Within PBEsol, a two-dimensional crystal of WMoS4 (uniaxial strain of +2% in the sheet plane, transverse to the shortest primitive vector, no Poisson relaxation) is found to have an E(ε) − E(0) of 4.448 meV per atom and a uniaxial stress as force per unit width (positive for tension) of 2.680 N/m.
Within AM05, CuPt-ordered InGaSb2 (space group R3m, rhombohedral) (+2% [11-20] uniaxial strain) (remark: doubtful: it includes the strain energy of another functional's geometry) is found to have an E(ε) − E(0) of 1.580 meV per atom.